According to HSE06 + transition-state theory with r2SCAN prefactors, oxygen vacancy (V_O) in amorphous InGaZnO4 quenched at 270 K/ps (average over samples) (remark: a learned potential made the glass; not checked against measurements) has a log10 D (cm²/s) at 100 °C, E_F at the CBM, with trapping in charge state 0 of -21.7, a log10 D (cm²/s) at 200 °C, E_F at the CBM, with trapping in charge state 0 of -17.3, a log10 D (cm²/s) at 300 °C, E_F at the CBM, with trapping in charge state 0 of -14.4 and a log10 D (cm²/s) at 400 °C, E_F at the CBM, with trapping in charge state 0 of -12.4.